SOGGA11-X predicts that Cl10 K4 O1 Re2 [Fmmm] (remark: not the ground state; doubtful: a hybrid seldom loses a moment, so this one has probably kept a false state from its start) has a theoretical largest gap near EF of 4.721 eV, a theoretical gap between the highest occupied and lowest unoccupied levels of 4.721 eV and a maximum site-projected spin moment of 0.000 μ_B.

r²SCANh gives Sb_As in cadmium diarsenide [I4_122] (1 out of 16) a theoretical largest gap near EF of 1.024 eV and a theoretical gap between the highest occupied and lowest unoccupied levels of 1.024 eV. As measured, undoped CdAs2 (I4122) has a band gap of 1.0 eV (298 K).

PBE0 predicts that neutral V_Al in Al3 O12 Sc3 W1 [R3] (38-atom host supercell) has a theoretical largest gap near EF of 3.756 eV, a theoretical gap between the highest occupied and lowest unoccupied levels of 3.756 eV, a cell spin magnetic moment of 1 μ_B and a maximum site-projected spin moment of 0.697 μ_B.

HSE predicts that Bi_Te in Mg1 Te4 Y2 [I4_1/amd] (1 out of 16) has a theoretical largest gap near EF of 0.566 eV.

HSE predicts that Nb substituting for Ta in Ta2SnO6 [C2/c] (1 in 8) has a theoretical largest gap near EF of 2.957 eV and a theoretical gap between the highest occupied and lowest unoccupied levels of 2.957 eV.

HSE gives F_O in europium(II) molybdate [C2/c] (1 out of 16) (remark: doubtful: the cell isn't fully relaxed) a theoretical largest gap near EF of 1.331 eV, a theoretical gap between the highest occupied and lowest unoccupied levels of 1.331 eV, a cell spin magnetic moment of 29 μ_B and a maximum site-projected spin moment of 6.855 μ_B.

HSE gives Cd_Sc in Bi1 O4 Sc1 [Cmmm] (1 out of 4) a theoretical largest gap near EF of 1.082 eV, a theoretical gap between the highest occupied and lowest unoccupied levels of 0.000 eV, a cell spin magnetic moment of 1 μ_B and a maximum site-projected spin moment of 0.174 μ_B.

DD-RSH-CAM gives calcium gallate [Fd-3m] a theoretical largest gap near EF of 6.146 eV and a theoretical gap between the highest occupied and lowest unoccupied levels of 6.146 eV.